First-principles data

| compound | space group | case | theory | remark | result | measured |
|---|---|---|---|---|---|---|
| monoclinic ordered Zr0.5Ti0.5Te2 | P2/m, monoclinic | +2% uniaxial strain along [001] | DFT-LDA | - | volume 26.5 Å³ per atom | - |
| anatase-type zirconia | - | - | DFT (PBEsol) | - | static dielectric constant 15.5 | ZrO2 (phase not stated): static permittivity 25 (gate dielectric) |
| trigonal Au6 La2 Zn1 | P-3m1, trigonal | - | r2SCAN meta-GGA | - | calculated band gap 0.00 eV | - |
| cubic Cd1 S4 Sn3 | Pm-3m, cubic | - | MACE-MPA-0 (machine-learned potential) | - | volume 24.1 Å³ per atom | - |
| triclinic C18H18Cl2N2O2 | P-1, triclinic | -3% biaxial strain in the (010) plane | rVV10 | doubtful | mean electron effective mass 2.87 electron masses | - |
| tetragonal Co2 Fe1 Pd2 | I4mm, tetragonal | - | AM05 | - | density of states within about 0.2 eV of the Fermi level 0.847 states/eV per atom; spin polarisation near the Fermi level -59.83 %; largest spin moment on one atom 2.773 μB | - |
| tetragonal In5 Mg1 Zr4 | P4/mmm, tetragonal | - | DFT-LDA | doubtful: it includes the strain energy of another functional's geometry | formation energy -0.34 eV per atom | - |
| BaZnGeS4 | P21/m | - | PET-OMAD-S (machine-learned potential) | - | formation energy -0.97 eV per atom | - |
| monoclinic C2H5O3Re | P2_1/c, monoclinic | - | HSE06+D3 | - | calculated band gap 5.11 eV | - |
| Cs3NbO8 | I-42m | - | evGW@r2SCAN | - | calculated band gap 6.76 eV | - |
| rhombohedral hafnium diselenide | R-3m, rhombohedral | - | TPSS | doubtful: it includes the strain energy of another functional's geometry | formation energy -1.38 eV per atom | - |
| MnFe2Al | P4/mmm | on the lattice of MnFe2Ga | r2SCAN meta-GGA | - | density of states within about 0.2 eV of the Fermi level 0.595 states/eV per atom; mean Fermi velocity 2.630 10⁵ m/s; spin polarisation near the Fermi level -68.25 %; largest spin moment on one atom 3.168 μB | - |
| orthorhombic As3 Ga1 In5 Sb3 | Pmm2, orthorhombic | - | DFT-LDA | doubtful: it includes the strain energy of another functional's geometry | formation energy -0.14 eV per atom | - |
| rhombohedral La2 Mg1 O6 Sn1 | R-3, rhombohedral | - | DFT (PBEsol) | - | volume 12.8 Å³ per atom | - |
| monoclinic As4 Be1 Ge1 Si1 Zn1 | C2, monoclinic | I-4 order | HSE06 hybrid DFT | - | volume 20.7 Å³ per atom | - |
| ZrS3 | Cmcm | +1% uniaxial strain along [001] | rev-vdW-DF2 | - | volume 21.2 Å³ per atom | - |